Simulation summary

Task: estimate the HSE06 on r2SCAN geometries result for a Ga atom (with a share of the trapped electrons; neighbours O at 1.89, 1.89 and 1.91 Å; nearest metal Ga at 2.41 Å; 1.41 Å from the defect) at an O vacancy (charge 0; the missing O was bonded to 3 Ga and 1 Zn; nearest metals Ga at 1.4 Å, Ga at 1.8 Å, Zn at 2.6 Å, Ga at 2.8 Å and Ga at 3.5 Å) in amorphous Ga-Zn-O with Ga:Zn = 5:1 (remark: such values missed their lab check; a learned potential made the glass; includes a lasting rearrangement of the glass).
Answer: ⁷¹Ga quadrupole coupling C_Q (eQV_zz/h) 24.5 MHz and EFG asymmetry parameter η 0.28

Task: estimate the r2SCAN result for a Ga atom (bonded to 4 O and 1 H; to 5 O without the defect; 1.56 Å from the defect) at an O vacancy holding one H (charge -1; as H on metal; the missing O was bonded to 2 In and 1 Ga; nearest metals Ga at 1.6 Å, In at 1.6 Å, In at 2.8 Å, Ga at 3.2 Å and Zn at 3.5 Å) in amorphous mixed oxide of indium, gallium and zinc in the atomic proportions 2:1:2 (remark: such values missed their lab check; a learned potential made the glass; it may ionize in a larger cell; metals trap two of the electrons, and in HSE06 such forms are almost never as stable as charge +1).
Answer: ⁷¹Ga quadrupole coupling C_Q (eQV_zz/h) 14.8 MHz and EFG asymmetry parameter η 0.56

Q: What does LAK on r2SCAN geometries give for a Ga atom (bonded to 5 O at 1.85 to 2.08 Å) in amorphous mixed oxide of indium, gallium and zinc in the atomic proportions 3:2:1 (no defects, quench #4) (remark: such values missed their lab check; a learned potential made the glass)?
A: The ⁷¹Ga quadrupole coupling C_Q (eQV_zz/h) is -27.4 MHz.

Task: estimate the LAK on r2SCAN geometries result for a Ga atom (bonded to 4 O; 2.30 Å from the defect) at interstitial H (charge +1; as a hydroxyl; nearest metals Ga at 2.3 Å, Ga at 2.6 Å, Ga at 2.7 Å, Ga at 3.1 Å and Ga at 3.3 Å) in amorphous Ga-Zn-O with Ga:Zn = 2:1 (remark: such values missed their lab check; a learned potential made the glass; includes a lasting rearrangement of the glass).
Answer: ⁷¹Ga quadrupole coupling C_Q (eQV_zz/h) 18.0 MHz

Task: estimate the r2SCAN result for a Ga atom (neighbours O at 1.87, 1.87 and 1.91 Å; H at 1.51 Å; nearest metal In at 2.96 Å; 1.51 Å from the defect) at an O vacancy with one H 4.0 Å away (charge -1; as H on metal; the missing O was bonded to 2 In and 1 Ga; the metals nearest to the vacant site are Zn at 1.7 Å, In at 2.0 Å, In at 2.5 Å, Zn at 3.0 Å and Ga at 3.5 Å) in amorphous InGaZnO$_4$ generated with a cooling rate of 270 K/ps (remark: such values missed their lab check; a learned potential made the glass; it may ionize in a larger cell; metals trap two of the electrons, and in HSE06 such forms are almost never as stable as charge +1).
Answer: ⁷¹Ga quadrupole coupling C_Q (eQV_zz/h) -39.0 MHz and EFG asymmetry parameter η 0.33

Q: What does r2SCAN with semicore states give for a Ga atom (bonded to 4 O at 1.83 to 1.88 Å) (the lower in coupling of 2 such) in amorphous In-Ga-O with In:Ga = 1:5 (no defects, quench #5) (remark: such values missed their lab check; a learned potential made the glass)?
A: The ⁷¹Ga quadrupole coupling C_Q (eQV_zz/h) is -17.3 MHz.

Task: estimate the r2SCAN with semicore states result for a Ga atom (bonded to 4 O at 1.82 to 1.86 Å) in amorphous In-Ga-O with In:Ga = 1:2 (no defects, quench #7) (remark: such values missed their lab check; a learned potential made the glass).
Answer: ⁷¹Ga quadrupole coupling C_Q (eQV_zz/h) 13.4 MHz

Task: estimate the HSE06 on r2SCAN geometries result for a Ga atom (bonded to 4 O; 3.50 Å from the defect) at interstitial H (charge -1; as H on metal; nearest metals Ga at 1.6 Å, Ga at 2.7 Å, Zn at 2.7 Å, Zn at 3.0 Å and Zn at 3.3 Å) in amorphous mixed oxide of indium, gallium and zinc in the atomic proportions 1:2:1 (remark: such values missed their lab check; a learned potential made the glass; usually not the lowest form at this charge).
Answer: ⁷¹Ga quadrupole coupling C_Q (eQV_zz/h) -22.5 MHz

Task: estimate the LAK on r2SCAN geometries result for a Ga atom (bonded to 4 O; 3.26 Å from the defect) at an O vacancy (charge +2; the missing O was bonded to 2 Ga and 2 Zn; nearest metals Zn at 2.1 Å, Ga at 2.5 Å, Zn at 2.5 Å, Ga at 3.3 Å and Ga at 3.3 Å) in amorphous mixed oxide of indium, gallium and zinc in the atomic proportions 1:3:6 (remark: such values missed their lab check; a learned potential made the glass; includes a lasting rearrangement of the glass).
Answer: ⁷¹Ga quadrupole coupling C_Q (eQV_zz/h) 9.2 MHz

Task: estimate the LAK on r2SCAN geometries result for a Ga atom (bonded to 5 O; 3.27 Å from the defect) at an O vacancy holding two H (charge 0; as two H on metals; the missing O was bonded to 3 Ga; nearest metals Ga at 1.9 Å, Ga at 2.2 Å, Ga at 2.6 Å, Ga at 2.7 Å and Ga at 2.9 Å) in Ga$_2$O$_3$ (amorphous) (remark: such values missed their lab check; a learned potential made the glass).
Answer: ⁷¹Ga quadrupole coupling C_Q (eQV_zz/h) 11.7 MHz

Task: estimate the r2SCAN result for a Ga atom (bonded to 4 O; 3.98 Å from the defect) at interstitial H (charge +1; as a hydroxyl; nearest metals Zn at 2.4 Å, Ga at 2.4 Å, Zn at 2.4 Å, Ga at 2.6 Å and Zn at 3.0 Å) in amorphous Ga-Zn oxide (Ga:Zn = 1:1) (remark: such values missed their lab check; a learned potential made the glass).
Answer: ⁷¹Ga quadrupole coupling C_Q (eQV_zz/h) -18.4 MHz and EFG asymmetry parameter η 0.71

Task: estimate the HSE06 on r2SCAN geometries result for a Ga atom (bonded to 4 O; to 5 O without the defect; 2.26 Å from the defect) at interstitial H (charge -1; as a hydroxyl; nearest metals Ga at 2.3 Å, In at 2.4 Å, In at 2.5 Å, In at 2.7 Å and In at 2.8 Å) in amorphous In-Ga oxide (In:Ga = 2:1) (remark: such values missed their lab check; a learned potential made the glass; it may ionize in a larger cell; metals trap two of the electrons, and in HSE06 such forms are almost never as stable as charge +1).
Answer: ⁷¹Ga quadrupole coupling C_Q (eQV_zz/h) 9.8 MHz

Q: What does HSE06 on r2SCAN geometries give for a Ga atom (bonded to 6 O; 3.33 Å from the defect) at interstitial H (charge +1; as a hydroxyl; nearest metals Ga at 2.4 Å, In at 2.6 Å, In at 2.6 Å, In at 2.7 Å and In at 2.9 Å) in amorphous In-Ga-O with In:Ga = 1:1 (remark: such values missed their lab check; a learned potential made the glass)?
A: The ⁷¹Ga quadrupole coupling C_Q (eQV_zz/h) is 19.4 MHz.

Q: What does HSE06 on r2SCAN geometries give for a Ga atom (with a share of the trapped electrons; neighbours O at 1.87, 1.88 and 1.95 Å; nearest metal In at 2.68 Å; 1.64 Å from the defect) at an O vacancy (charge 0; the missing O was bonded to 1 In and 2 Ga; nearest metals Ga at 1.6 Å, In at 1.7 Å, Ga at 2.2 Å, Zn at 2.9 Å and In at 3.1 Å) in amorphous mixed oxide of indium, gallium and zinc in the atomic proportions 2:3:1 (remark: such values missed their lab check; a learned potential made the glass)?
A: The ⁷¹Ga quadrupole coupling C_Q (eQV_zz/h) is 18.0 MHz and the EFG asymmetry parameter η is 0.72.

Q: What does LAK on r2SCAN geometries give for a Ga atom (neighbours O at 1.88, 1.93, 1.95, 1.95 and 1.98 Å; nearest metal Zn at 2.90 Å; 2.38 Å from the defect) at interstitial H (charge +1; as a hydroxyl; nearest metals Ga at 2.4 Å, In at 2.6 Å, Ga at 2.6 Å, In at 2.9 Å and In at 2.9 Å) in amorphous mixed oxide of indium, gallium and zinc in the atomic proportions 3:1:1 (remark: such values missed their lab check; a learned potential made the glass)?
A: The ⁷¹Ga quadrupole coupling C_Q (eQV_zz/h) is 16.1 MHz and the EFG asymmetry parameter η is 0.25.

Q: What does HSE06 on r2SCAN geometries give for a Ga atom (bonded to 4 O; 3.66 Å from the defect) at interstitial H (charge -1; as a hydroxyl; nearest metals Zn at 2.4 Å, Ga at 2.6 Å, Zn at 2.6 Å, Ga at 2.7 Å and Zn at 2.8 Å) in amorphous mixed oxide of indium, gallium and zinc in the atomic proportions 1:1:4 (remark: such values missed their lab check; a learned potential made the glass; the structure isn't a minimum in HSE06; it may ionize in a larger cell; metals trap two of the electrons, and in HSE06 such forms are almost never as stable as charge +1; includes a lasting rearrangement of the glass)?
A: The ⁷¹Ga quadrupole coupling C_Q (eQV_zz/h) is 10.4 MHz.

Q: What does LAK on r2SCAN geometries give for a Ga atom (bonded to 4 O; 2.71 Å from the defect) at interstitial H (charge -1; as H on metal; nearest metals Zn at 1.7 Å, Zn at 1.7 Å, Zn at 2.6 Å, Ga at 2.7 Å and Zn at 2.7 Å) in amorphous Ga-Zn-O with Ga:Zn = 1:2 (remark: such values missed their lab check; a learned potential made the glass; usually not the lowest form at this charge)?
A: The ⁷¹Ga quadrupole coupling C_Q (eQV_zz/h) is 16.6 MHz.

Task: estimate the r2SCAN result for a Ga atom (bonded to 4 O and 1 H; to 4 O without the defect; 1.81 Å from the defect) at interstitial H (charge -1; as H on metal; nearest metals Zn at 1.7 Å, Ga at 1.8 Å, In at 2.6 Å, Ga at 3.0 Å and Zn at 3.0 Å) in amorphous mixed oxide of indium, gallium and zinc in the atomic proportions 2:1:3 (remark: such values missed their lab check; a learned potential made the glass; usually not the lowest form at this charge; the sign means little, as η is near 1).
Answer: ⁷¹Ga quadrupole coupling C_Q (eQV_zz/h) 10.0 MHz and EFG asymmetry parameter η 0.91

Task: estimate the r2SCAN with semicore states result for a Ga atom (bonded to 4 O at 1.78 to 1.88 Å) in amorphous mixed oxide of indium, gallium and zinc in the atomic proportions 1:3:2 (no defects, quench #8) (remark: such values missed their lab check; a learned potential made the glass).
Answer: ⁷¹Ga quadrupole coupling C_Q (eQV_zz/h) -20.0 MHz

Q: What does HSE06 on r2SCAN geometries give for a Ga atom (neighbours O at 1.83, 1.89 and 1.91 Å; H at 1.60 Å; nearest metal Zn at 2.84 Å; 1.6 Å from the defect) at interstitial H (charge -1; as H on metal; nearest metals Ga at 1.6 Å, Zn at 1.8 Å, In at 2.5 Å, Zn at 2.7 Å and Ga at 3.1 Å) in amorphous In-Ga-Zn oxide (In:Ga:Zn = 4:1:1) (remark: such values missed their lab check; a learned potential made the glass; usually not the lowest form at this charge; includes a lasting rearrangement of the glass)?
A: The ⁷¹Ga quadrupole coupling C_Q (eQV_zz/h) is 32.3 MHz and the EFG asymmetry parameter η is 0.17.

Q: What does r2SCAN with semicore states give for a Ga atom (bonded to 5 O at 1.87 to 2.01 Å) in amorphous mixed oxide of indium, gallium and zinc in the atomic proportions 1:4:1 (no defects, quench #5) (remark: such values missed their lab check; a learned potential made the glass)?
A: The ⁷¹Ga quadrupole coupling C_Q (eQV_zz/h) is -15.3 MHz.

Task: estimate the HSE06 on r2SCAN geometries result for a Ga atom (bonded to 4 O; to 5 O without the defect; 3.07 Å from the defect) at an O vacancy holding two H (charge 0; as two H on metals; the missing O was bonded to 1 In, 2 Ga and 1 Zn; nearest metals Ga at 1.7 Å, Zn at 1.8 Å, In at 2.2 Å, Ga at 3.1 Å and In at 3.7 Å) in amorphous mixed oxide of indium, gallium and zinc in the atomic proportions 2:1:1 (remark: such values missed their lab check; a learned potential made the glass).
Answer: ⁷¹Ga quadrupole coupling C_Q (eQV_zz/h) 21.4 MHz

Q: What does LAK on r2SCAN geometries give for a Ga atom (neighbours O at 1.87, 1.88, 1.96 and 1.98 Å; H at 1.79 Å; nearest metal Zn at 3.01 Å; 1.79 Å from the defect) at an O vacancy holding one H (charge +1; as H on metal; the missing O was bonded to 1 In, 1 Ga and 1 Zn; nearest metals Ga at 1.8 Å, Zn at 2.0 Å, In at 2.2 Å, In at 3.3 Å and In at 3.7 Å) in amorphous In-Ga-Zn oxide (In:Ga:Zn = 10:1:1) (remark: such values missed their lab check; a learned potential made the glass; the structure isn't a minimum in HSE06)?
A: The ⁷¹Ga quadrupole coupling C_Q (eQV_zz/h) is -14.4 MHz and the EFG asymmetry parameter η is 0.73.